Calculations on Zn<sub>2</sub>CuBa [Cmcm] with r2SCAN meta-GGA yield a unit cell dimension a of 4.120 Å, a cell parameter along the b axis of 11.76 Å, a lattice parameter c of 7.506 Å, a ρ<sub>calc</sub> of 6.058 g/cm³, a nearest-neighbor distance averaged over all atoms of 2.677 Å and a distance from barium to the closest atom in its first coordination shell of 3.160 Å.